We ran GGA-PBEsol on Ti3Pd2 in P4/mmm and found that its elastic Debye temperature is 365.1 K.